DFT results

Compound	System	Theory	Remark	Result
α-quartz SiO2(0001) with 9.7 geminal silanols per nm², after adding 5.6 HCl per nm²	one impact of a neutral 25 eV Ar atom, incident along the normal, on a line that passes 1.41 Å from Cl 2.6 Å above the top and 1.92 Å from H 2.7 Å above the top, slab at 0 K	r2SCAN molecular dynamics	one trajectory, not a mean	greatest depth of the Ar (below the host's highest atom, negative above it) -0.20 Å; closest approach of the projectile to any Cl atom 1.96 Å; closest approach of the projectile to any H atom 1.70 Å; closest approach of the projectile to any O atom 1.99 Å; closest approach of the projectile to any Si atom 2.11 Å
rutile TiO2 with 4 V for Ti and 1 Ti vacancy in 16 formula units	lowest arrangement found, stress-free, space group C2, the ideal rutile cell's axes a ≤ b	GGA-PBEsol	the same calculation in PBEsol on the r2SCAN+rVV10 structure missed its lab check	optical permittivity along a 7.45; optical permittivity along b 7.45; optical permittivity along c 8.20